Simulation summary

Within RPBE//rev-vdW-DF2, atomic Hf adsorbed on Hf/N-terminated HfN(100) (remark: the same calculation in rev-vdW-DF2 missed its lab check; the program warned about an electronic state) is found to have a formation energy relative to Hf(s) of 2.42 eV.

Mo((CH3)3CNH)(NH3) adsorbed on Mo/N-terminated β-Mo2N(001) was studied in RPBE//rev-vdW-DF2 (remark: the same calculation in rev-vdW-DF2 missed its lab check), where its formation energy relative to Mo(s), CH4(g), NH3(g) and H2(g) equals 3.99 eV.